DFT results

formula  symmetry  system  functional  remark  result
Sr3Bi2  R-3  -  PET-OMat-S (machine-learned potential)  -  bulk modulus K 25 GPa
InNaK₂Sb₂  Cmce  lead-for-indium substitution (Pb_In), 1/4 substitution  hybrid DFT (HSE06)  doubtful: a hybrid seldom loses a moment, so this one has probably kept a false state from its start  computed widest gap in the density of states around E_F 0.517 eV; computed energy gap between occupied and unoccupied states 0.000 eV; net spin magnetisation per cell 0.000 Bohr magnetons; maximum spin magnetic moment on a single atom 0.000 Bohr magnetons
LaCu2F6  C2/m  (010) surface, 6.1 Å film  hybrid DFT (HSE06)  -  computed band gap 0.36 eV
Sc3Pd2Zn7  C2/m  Pt substituting for Pd, 1 in 6  HSE12s  -  D(E) averaged from about 0.4 eV below to about 0.4 eV above E_F 0.547 states/eV per atom
GeCu₂O₄  C2/c  chromium-for-germanium substitution (Cr_Ge), 1/4 substitution  DFT (r2SCAN)  -  net spin magnetisation per cell 2 Bohr magnetons
Al₂ScYN₄  R3m  (112̄0) face, film thickness 7.8 Å  hybrid DFT (HSE06)  -  computed lowest direct bandgap 2.126 eV
Ga₈SiGe₃O₄  C2  -  DFT-PBEsol  -  volume 16.9 Å3/atom
Rh6Zn5B  Immm  (001) surface, 6.1 Å film  AM05  -  D(E) averaged from about 0.2 eV below to about 0.2 eV above E_F 0.951 states/eV per atom
Pt2Si  P31m  Re substituting for Pt (4-fold site), 1 in 18  hybrid DFT (HSE06)  -  D(E) averaged from about 0.4 eV below to about 0.4 eV above E_F 0.229 states/eV per atom
KNa2LaI6  R3  -  DFT-PBEsol  -  second-order elastic constant C44 4.70 GPa; ν_VRH 0.363; speed of sound (longitudinal, polycrystalline) 2.106 km/s; v_t (polycrystal) 0.978 km/s; Debye temperature from elastic wave velocities 94.22 K
NiMgSi  P4/nmm  neutral silicon antisite on the magnesium site (Si_Mg), simulation box of 48 atoms  DFT (r2SCAN)  -  D(E) averaged from about 0.4 eV below to about 0.4 eV above E_F 0.473 states/eV per atom
AlGaTeS  P3m1  antimony-for-tellurium substitution (Sb_Te), 1/9 substitution  r2SCAN+rVV10  -  energy of substitution 1.36 eV
In₅Ag  P4/mmm  (1 1 0) face, film thickness 4.6 Å  DFT-PBEsol  -  work function Φ 4.18 eV
Ni2AuAgSn4  C2/m  (010) surface, 10.2 Å film  r2SCAN+rVV10  -  D(E) averaged from about 0.2 eV below to about 0.2 eV above E_F 0.561 states/eV per atom
CuBa₂P₂O₈  -  slab cut parallel to the (001) plane, roughly 13 Å in thickness, outermost O sites occupied by Se  EV93  -  net magnetic moment μ 0.08 Bohr magnetons per atom
In3AlP2As2  C2  -  r2SCAN+D3(BJ)-ATM  -  computed widest gap in the density of states around E_F 1.220 eV; computed energy gap between occupied and unoccupied states 1.220 eV